Calculated properties

PBEsol predicts that a neutral hydrogen vacancy (V_H) in tetragonal NaAlH4 (60-atom cell, from the pure elements) has a formation energy of 1.37 eV.
HISS predicts that the (110) surface of La5YAg4 (P4/mmm) (10.6 Å film) has a calculated band gap of 0.00 eV.